{"formula": "CuAu-type InGaAs2", "case": "H_i-H_i associate, In and Ga in alternate (001) planes (the real alloy is mostly random), charge 0, Cs symmetry, local vibrational mode: the 3rd highest of 4, mainly a rattling of the whole H2 molecule", "xc": "DFT (r2SCAN)", "proportion of the vibrational mode's kinetic energy carried by the other atom of the defect's H pair": 0.51, "mode kinetic energy fraction on one of the two defect H atoms": 0.48, "tilt of the oscillation direction away from the c-axis for the other H atom of the defect complex [degrees]": 82}